DFT results

With r2SCAN on r2SCAN+rVV10 geometries, we obtain for a surface O atom (bonded to 2 Si; 2.8 Å below the surface's top heavy atom; one of 8 alike) of CH3-functionalized α-cristobalite SiO2(101) with 4.9 Si–CH3 sites/nm² an O Bader charge (ground state) of -1.62 e and a final-state Bader charge of O, including the core-hole charge of -0.91 e. Calculations on the Hf_Al defect in corundum (Al2O3) (charge -1) with r2SCAN yield a mean Bader charge per atom for 3 O atoms lying 2.0 Å from the defect center of -1.58 e, a mean Bader charge per atom for 3 O atoms lying 2.2 Å from the defect center of -1.62 e, a Bader atomic charge at a single Al site (distance to defect centre: 2.7 Å) of 2.23 e, a mean Bader charge per atom for 4 Al atoms lying 2.9 Å from the defect center of 2.51 e, a mean Bader charge per atom for 3 O atoms lying 3.2 Å from the defect center of -1.68 e and a Bader atomic charge at a single Al site (distance to defect centre: 3.2 Å) of 2.51 e. Calculations on the (Al_Hf–V_O) defect complex in monoclinic HfO2 (charge -1, on the O site with 4 Hf at 2.14 to 2.25 Å, atom: O with 1 Al at 1.85 Å and 2 Hf at 2.03 to 2.13 Å, 1.9 Å from the defect) with r2SCAN (remark: the vacancy's electrons may be shared out unevenly) yield a net Bader charge on O in the ground state of -1.41 e and an O Bader charge variation ΔQ with respect to the perfect lattice of -0.12 e.